compound, symmetry, system, functional, remark, result, expt.
tetragonal Fe9CoPd2, "P4/mmm, #123", -, EAM (force field), -, minimum optical phonon frequency ω_min at the Γ point (imaginary modes negative) 104.6 cm-1, -
hexagonal TaNbN2, "P-6m2, #187", P-6m2 order with 25% unlike pairs, r2SCAN, -, "near-Fermi-level density of states (DOS, window half-width ≈ 0.4 eV) 0.069 states/eV per atom", -
hexagonal FeSe (iron(II) selenide), "P63/mmc, #194", no spin, PBEsol, -, "near-Fermi-level density of states (DOS, window half-width ≈ 0.4 eV) 1.143 states/eV per atom; energy relative to the ferromagnetically initialized state 36.31 meV per Fe atom", -
rhombohedral AlGa3O6, "R3, #146", -1.5% biaxial strain in the (0001) plane, LDA, -, electron effective mass 0.30 mₑ, -
TaReSe4, P-6m2, -, PBE+D3(BJ), -, unit cell dimension a 3.389 Å; c lattice constant 12.27 Å; density 9.289 g cm⁻³; mean nearest-neighbor separation 2.553 Å; minimum first-shell coordination distance d_min of Se 2.520 Å; maximum first-shell Se–neighbour separation r_max 2.586 Å, -
cubic Hf3N4 (hafnium(IV) nitride), "Fd-3m, #227", -, HSE06@PBE, -, calculated Eg^dir 2.223 eV, "Hf3N4 (cubic (c-Hf3N4), I-43d): band gap 1.8 eV"
bcc tungsten, -, -, r2SCAN, -, c44 151.8 GPa, C44 160 GPa (bcc)
orthorhombic Ni3Co3Sn2, "Pmm2, #25", -, PBE, -, total magnetic moment per atom 0.47 μ_B/atom, -
monoclinic HfZrO4 (HZO), "Pc, #7", -, PBEsol, -, electron effective mass 1.38 mₑ, -
zinc blende boron phosphide, -, +2.4% biaxial strain in the (001) plane, GFN1-xTB (tight binding), -, E_strain 13.97 meV/atom; ⟨σ∥⟩ (tension positive) 7.529 GPa, -
K2RbBiI6, Fm-3m, -, r2SCAN, -, volume 54.5 Å³ per atom, -
WSSe, -, "free-standing 2D crystal, +1% uniaxial strain along a shortest lattice vector", PBEsol, -, EA 3.63 eV, -
trigonal PtNiSi, "P3m1, #156", -, MACE-MPA-0 (machine-learned potential), -, minimum optical phonon frequency ω_min at the Γ point (imaginary modes negative) 88.79 cm-1, -
monoclinic CdSn3O4, "Cm, #8", -, rev-vdW-DF2, -, density 6.694 g cm⁻³; mean nearest-neighbor separation 2.160 Å; unit cell dimension a 5.148 Å; unit cell dimension b 4.570 Å; c lattice constant 11.40 Å; β (conventional cell) 99.86 deg, -
monoclinic Ga2AlSbAs2, "Cm, #8", -, r2SCAN, -, hole effective mass mh* harmonically averaged over directions 0.148 mₑ, -
monoclinic SiCO4, "P21, #4", -, LAK, doubtful: it includes the strain energy of another functional's geometry, ΔEf -1.94 eV per atom, -
tetragonal AuNiCu4Ga4, "P4mm, #99", -, r2SCAN, -, calculated band gap 0.00 eV, -
cubic NiMn2Te4, "Fd-3m, #227", -, SevenNet-l3i5 (machine-learned potential), -, volume 23.8 Å³ per atom, -
cubic RuTiAl2, "Fm-3m, #225", -, r2SCAN, -, total magnetic moment per atom 0.15 μ_B/atom, -
anatase (titania), -, -, rev-vdW-DF2, -, minimum optical phonon frequency ω_min at the Γ point (imaginary modes negative) 124.9 cm-1, -
tetragonal HfNbNi2, "P4/mmm, #123", at 3 GPa, PBEsol, without LO-TO splitting, highest optical phonon frequency at Γ 205 cm-1, -
tetragonal Sr2HfTiO6, "I4/m, #87", on the lattice of Sr2HfZrO6, r2SCAN, -, electron effective mass 0.89 mₑ, -
trigonal InGaSb2, "P3m1, #156", -1% uniaxial strain along [11-20], PBEsol, -, E_strain 0.650 meV/atom; applied uniaxial stress (σ > 0 for tension) -0.635 GPa, -
tetragonal CdZn3O4, "I-42m, #121", -, PBEsol, without LO-TO splitting, highest optical phonon frequency at Γ 520 cm-1, -